formula; space group; system; method; remark; result; measured
monoclinic Cd2SSe; Cm; ε_biax = +1% in the (100) plane, all other strains zero; DFT-PBE; -; "direction-averaged hole mass mh (harmonic mean) 0.233 m₀; total energy per atom referenced to zero strain 1.552 meV/atom; avg. in-plane stress (+ = tension) 1.041 GPa"; -
MnPt3; Pm-3m; on the lattice of MnNi3; DFT-PBEsol; doubtful; Fermi velocity averaged over the Fermi surface 4.262 10⁵ m/s; -
HfSnO4; P-4m2; -; GW (G0W0@PBE); -; calculated direct band gap 3.364 eV; -
monoclinic InCu2ScO4; C2/m; -; DFT (LDA); -; effective mass of electrons 0.49 m₀; -
GeTiO3; Amm2; at 4 GPa; DFT-PBE; -; "lattice parameter a 3.768 Å; lattice parameter b 5.521 Å; c 5.813 Å; crystal density 4.628 g/cm3; nearest-neighbor distance averaged over all atoms 1.863 Å; shortest center-to-vertex distance in the Ge coordination polyhedron 1.937 Å"; -
rhombohedral Nb2S3Se; R3m; -; PBE+D3(BJ); -; enthalpy of formation -1.09 eV atom⁻¹; -
orthorhombic PdFe3B2; Fmm2; -; DFT-PBEsol; -; total magnetic moment per atom 1.05 Bohr magnetons per atom; -
zinc-blende cadmium selenide; -; -; r²SCAN+rVV10; -; calculated direct band gap 0.997 eV; band gap 1.7 eV (zincblende, 300 K)
rhombohedral ZnCdLi2P2; R3m; -; GW (G0W0@PBE); -; calculated E_gap 1.66 eV; -
rhombohedral MoHfCSi; R3m; -; SevenNet-l3i5 (machine-learned potential); -; volume 14.4 Å³/atom; -
tetragonal Ni2Fe2Mn; P4/mmm; uniaxial strain ε = -1.5% along [001]; DFT-PBE; doubtful; total magnetic moment per atom 1.20 Bohr magnetons per atom; -
orthorhombic Co5RhW2; Amm2; biaxially strained by +3% in the (100) plane; DFT-PBEsol; -; volume 12.1 Å³/atom; -